| Crystal | System | Functional | Remark | Forward activation energy [eV] |
|---|---|---|---|---|
| Si•(O₂Si) dangling bond near the Si(110)/SiO2 boundary | 1.4 Å into the amorphous SiO2 from interface 1, total charge 0, reaction: Si-F + H2O → Si-OH + HF | r2SCAN+rVV10 | one path at one site in one model; a route with other bond changes is lower; not checked against measurements | 1.79 |